| crystal | space group | system | functional | result |
|---|---|---|---|---|
| Zn2Si3O8 | C2/m, #12 | nitrogen on the oxygen site (NO) (site 1 of 4), 1/24 substitution | r2SCAN meta-GGA | lattice constant a 11.42 Å; lattice constant b 2.765 Å; lattice constant c 9.570 Å; mean distance from the doped site to its 3 nearest neighbours 1.854 Å; change in volume per atom 0.424 % |
| Mn2ZnC | P63/mmc | (10-10) surface, 12.2 Å film | GGA-PBEsol | work function 4.0 eV |
| RuNi2Cu3 | Pm, #6 | - | PET-OMat-S (machine-learned potential) | volume 12 Å³/atom |
| ordered Ta0.5Nb0.5MoS4 | Pmm2, #25 | - | BEEF-vdW | density of states within about 0.4 eV of the Fermi level 0.368 states/eV per atom |
| InCrFBr2 | P4/mmm, #123 | - | PBEsol+DMFT | largest lasting moment of a d shell in the paramagnet 3.916 μB; largest instantaneous moment of a d shell 3.952 μB |
| Ba2MgF6 (100) surface | I4/mmm, #139 | d_slab = 6.0 Å | HSE06 hybrid DFT | surface energy 0.5 J/m2 |
| MnPd12Au3 | P4/mmm, #123 | neutral vacancy on the palladium sublattice (VPd) (site 2 of 5), supercell size: 32 atoms, reference: pure elements | SevenNet-0 (machine-learned potential) | formation energy 0.9 eV |
| Y4AuGaO | P21/m | - | r2SCAN meta-GGA | density of states within about 0.4 eV of the Fermi level 0.344 states/eV per atom |
| NbNi2 (10-10) surface | P63/mmc, #194 | d_slab = 4.1 Å | r2SCAN meta-GGA | density of states within about 0.2 eV of the Fermi level 1.402 states/eV per atom |
| BaSrGa4O8 | P-31m | neutral Cu interstitial, 42-atom cell, from the pure elements | r2SCAN meta-GGA | formation energy 3.8 eV |
| Co6Hf2ZrSi6 | C2/m, #12 | - | HSE06 hybrid DFT | density of states within about 0.4 eV of the Fermi level 0.291 states/eV per atom |
| Nb2V2C3 (001) surface | C2/m, #12 | d_slab = 14.9 Å | r2SCAN+SOC | work function 3.8 eV |
| Mg6Ir2Rh | P-3m1, #164 | - | r2SCAN meta-GGA | formation energy -0.4 eV/atom |
| HfTa2N | P4/nmm | Sn substituting for Hf, 1 in 8 | GGA-PBEsol | substitution energy 5.2 eV |
| scandium monoarsenide | - | film with its surfaces parallel to the (001) planes, t ≈ 14 Å, outermost Sc atoms replaced with Y | r2SCAN+SOC | density of states within about 0.2 eV of the Fermi level 0.103 states/eV per atom |
| Ga7N4P3 | R3m, #160 | - | HSE06 hybrid DFT | computed gap between filled and empty levels 0.000 eV |